Within r2SCAN with the coupling to phonons, Zr8C4N in R-3m is found to have a Sommerfeld coefficient γ (r2SCAN, SOC-corrected where applicable) of 10.35 mJ/(mol K²).
CdAg2SiTe3Se in P1, No. 1 (temperature: 300) was studied in Boltzmann equation in r2SCAN+rVV10, where its average lattice thermal conductivity at 300 K from the Boltzmann transport equation with r2SCAN equals 0.43 W/m-K, its lattice thermal conductivity along the least conductive direction at 300 K (dispersion-corrected r2SCAN) equals 0.38 W/m-K, its lattice thermal conductivity anisotropy κ_max/κ_min at 300 K (dispersion-corrected r2SCAN) equals 1.3, its r2SCAN+vdW average phonon linewidth-to-frequency ratio at 300 K equals 7.6 % and its fraction of the phonon thermal conductivity carried by interband tunneling at 300 K (r2SCAN BTE) equals 27.98 %.
SmFeCo in Imma was studied in r²SCAN, where its bandwidth of hyperbolic dispersion equals 0.00 eV, its C* value in CIELAB colour space equals 2, its perceptual lightness L* equals 80, its a* equals 1, its b* value equals 2 and its minimum plasma energy over polarizations equals 3.18 eV.
Ga2Co5Fe in I4/mmm, No. 139 was studied in r2SCAN+rVV10, where its atomic volume equals 11.5 Å^3/atom.
Within Meep, on r2SCAN+rVV10, Pb3Gd in Pm-3m, No. 221 is found to have a wire-grid polarisation extinction ratio for 365 nm light of 26.9 dB and a 365 nm transmittance as a wire-grid polarizer of 71 %.
Ca2PbO4 in Pbam was studied in an optimally tuned hybrid (PBE-based, with a spin-orbit correction), where its calculated difference between the minimum direct gap and the fundamental gap with the optimally tuned hybrid functional equals 0.25 eV.
Within r²SCAN, the (13-1) face of In8Ba8O19 in Cm, No. 8 (remark: may be polar) is found to have an E_surf of 0.99 J m-2.
Within DD-r2SCANH with spin-orbit coupling, Li2CsBS3 in Pnma, No. 62 is found to have a calculated band gap of 5.36 eV.
GaNi2SbO6 in R3, No. 146 was studied in r2SCAN+U, where its bulk modulus B equals 203 GPa.
GaPtTi2 in I4/mmm, No. 139 was studied in r²SCAN, where its calculated density equals 9.60 g/cm³, its formation energy with respect to competing phases equals 17 meV atom⁻¹, its E_coh equals 5.24 eV atom⁻¹ and its DOS(EF) equals 0.56 per eV per atom.
Bi3W2AsO12 in P1 was studied in Boltzmann equation in r2SCAN, where its fraction of the phonon thermal conductivity carried by interband tunneling at 300 K (r2SCAN BTE) equals 19.88 %, its κph anisotropy ratio (max/min, 300 K, r2SCAN-BTE) equals 1.64, its lowest directional κL at 300 K (r2SCAN, phonon BTE) equals 1.56 W/m-K, its mean fractional phonon linewidth at T = 300 K from r²SCAN Boltzmann transport calculations equals 2.82 % and its average lattice thermal conductivity at 300 K from the Boltzmann transport equation with r2SCAN equals 2.16 W/m-K.
Within r²SCAN, Au7Rb2Cs in Amm2, No. 38 is found to have a middle principal plasma frequency normalised by the highest of 0.60, a solar absorption efficiency of a flat surface of 57 %, a visible light transmission (VLT) at 10 nm film thickness of 43 %, a plasmonic quality factor −ε1/ε2 at 633 nm of 0.00, an optical reflectivity at a wavelength of 633 nm of 32 % and a 633 nm reflectivity contrast between light polarizations of 25 points.
TiZr2N3 in Immm, No. 71 was studied in PBEsol with the coupling to phonons, where its Sommerfeld coefficient equals 9.73 mJ/(mol K²).
CuPdHf4 in P4/mmm, No. 123 was studied in r²SCAN, where its calculated density equals 12.93 g/cm³, its formation energy with respect to competing phases equals 6 meV atom⁻¹, its E_coh equals 5.90 eV atom⁻¹ and its DOS(EF) equals 0.59 per eV per atom.
Cu4Zr3Si2 in P-62m, No. 189 was studied in GGA-PBEsol, where its phonon contribution to the resistivity at T = 300 K along the best-conducting axis equals 73.05 μΩ-cm, its ratio of the largest to the smallest principal resistivity equals 1.16, its phonon contribution to the electrical resistivity at 77 K (Ziman formula) equals 11.08 μΩ-cm, its temperature coefficient of the phonon-limited resistivity at 300 K equals 0.374 % per K, its Drude relaxation time at 300 K equals 14.8 fs and its PBEsol plasma energy equals 2.03 eV.
LiSiB in F-43m, No. 216 was studied in r²SCAN, where its r2SCAN electron-phonon coupling constant λ at a doping of 0.1 electrons per atom equals 0.34, its ω_log (r2SCAN, electron doping of 0.1 e/atom) equals 44.4 meV, its r2SCAN superconducting transition temperature from anisotropic theory with 0.1 added electrons per atom equals 0.7 K and its r2SCAN superconducting Tc for n-type doping of 0.1 electrons/atom equals 0.7 K.
Cu2VO7As in Cm, No. 8 was studied in harmonic phonons (r2SCAN+U, with PBEsol+U's Born charges), where its lowest ω_opt(Γ) (r2SCAN+U, < 0 if imaginary) equals 38 cm⁻¹, its ω_max(Γ) (r2SCAN+U, no LO-TO splitting) equals 987 cm⁻¹, its minimum phonon frequency over cell-doubling q-points calculated with r2SCAN+U (negative values indicate imaginary modes) equals 43 cm⁻¹, its lowest phonon frequency ω_min in r2SCAN+U (negative if imaginary, otherwise set to 0) equals 0 cm⁻¹, its upper limit of the r²SCAN+U phonon spectrum equals 1020 cm⁻¹ and its average vibrational frequency from r2SCAN with a Hubbard U correction equals 384 cm⁻¹.
Within r²SCAN, ilmenite-type silver bismuthate is found to have a calculated density of 8.23 g/cm³, a formation energy with respect to competing phases of 61 meV atom⁻¹, an E_coh of 3.40 eV atom⁻¹ and a DOS(EF) of 0.15 per eV per atom. In the lab, AgBiO3 (R-3) shows a density of 8.18 g/cm³ (ilmenite-type, 296 K, from unit cell, neutron powder diffraction).
SnGaO3 in P-31m, No. 162 was studied in PBEsol, with HSE06's band energies, where its acoustic phonon contribution to electron resistivity (to the nearest 5%) equals 5 %, its τm (electrons) equals 32 fs, its μe (best axis, full e–ph matrix elements) equals 210 cm²/(V s), its absolute value of the Seebeck coefficient S at n = 10¹⁸ cm⁻³ (n-type, same model) equals 280 uV/K, its DOS effective mass m*d of electrons with HSE06 band energies equals 0.27 m0 and its basal-plane electron mobility (tetragonal, trigonal or hexagonal crystal) equals 210 cm²/(V s).
Within Meep, on r2SCAN, BiNiMg4 in C2/c, No. 15 is found to have a wire-grid polarisation extinction ratio for 193 nm light of 3.8 dB and a 193 nm transmittance as a wire-grid polarizer of 24 %.
Hg2TeO4 in P21/c, No. 14 was studied in r2SCAN+rVV10, where its calculated density equals 8.47 g/cm³ and its E_coh equals 2.99 eV atom⁻¹.
RbTbZnTe3 in Cmcm was studied in r2SCAN+rVV10, where its calculated density equals 5.66 g/cm³ and its formation energy with respect to competing phases equals -3 meV atom⁻¹.
Within r2SCAN+rVV10, SnAsTe3 in R3m, No. 160 is found to have a bulk modulus B of 34 GPa.
PdHf in Cmcm, No. 63 was studied in r²SCAN, where its ⟨ε2^inter⟩ (λ = 800–2500 nm) equals 43.5, its volume-normalized absorption cross-section of a small spherical particle in water, averaged over λ = 700–1350 nm equals 4.7 μm² per μm³ and its volume-normalized absorption cross-section of a small spherical particle in water, averaged over λ = 400–700 nm equals 19.2 μm² per μm³.
LTON (LaTiO2N) in I212121, No. 24 was studied in r²SCAN, where its total magnetic moment per atom equals 0.00 Bohr magnetons per atom.
Within r2SCAN with independent particles and HSE06's gap, where absorption reaches 1 per μm, hexagonal lanthanum sesquioxide in P-3m1, No. 164 (remark: by direct transitions alone, 0.36 eV above the indirect gap) is found to have a photon energy at which the absorption coefficient reaches 1 μm⁻¹ of 5.64 eV.
Sc2MgO4 in Imma, No. 74 was studied in r2SCAN+rVV10, where its calculated density equals 3.61 g/cm³, its formation energy with respect to competing phases equals 80 meV atom⁻¹ and its E_coh equals 6.67 eV atom⁻¹.
Within derived from AMSET without the carriers' screening of phonons (r2SCAN's bands fitted to HSE06's, with spin-orbit coupling), and from the phonons' Boltzmann equation (r2SCAN), Sr3Ir(CN)3 in P63/m is found to have a p-type zT_max at 600 K with κ_lat extrapolated from 300 K of 0.111.
Fe5SiB2 in I4/mcm, No. 140 was studied in r²SCAN, where its bandwidth of hyperbolic dispersion equals 0.00 eV, its C* value in CIELAB colour space equals 4, its perceptual lightness L* equals 77, its a* equals 0.00, its b* value equals 4 and its minimum plasma energy over polarizations equals 3.89 eV.
YLi3Sb2 in P-3m1, No. 164 was studied in r²SCAN, where its total magnetic moment per atom equals 0.00 Bohr magnetons per atom.
Within Meep, on r2SCAN, NiPdSn4 in P4/mmm is found to have a dense L/S contrast of the mask of 92.6 % and a mask's best-focus shift between two pitches of 14.3 nm.
CoLaGe2 in Cmcm, No. 63 was studied in r²SCAN, where its bulk modulus B equals 93 GPa.